Q: What does optB88-vdW//rev-vdW-DF2 give for Rh(100) with adsorbed CH3F (remark: the same calculation in rev-vdW-DF2 missed its lab check on binding energies)?
A: The harmonic free energy of adsorption at 10 Pa (200 °C) is 0.68 eV, the harmonic free energy of adsorption at 10 Pa (300 °C) is 0.87 eV and the harmonic free energy of adsorption at 10 Pa (400 °C) is 1.06 eV.

Task: estimate the optB88-vdW//rev-vdW-DF2 result for SiH3N(CH3)2 adsorbed on Ni/Si-terminated NiSi(010) (axes b < a < c) (remark: the same calculation in rev-vdW-DF2 missed its lab check on binding energies; some starts fell apart, so it may be short-lived).
Answer: harmonic free energy of adsorption at 10 Pa (200 °C) -0.11 eV, harmonic free energy of adsorption at 10 Pa (300 °C) 0.19 eV and harmonic free energy of adsorption at 10 Pa (400 °C) 0.49 eV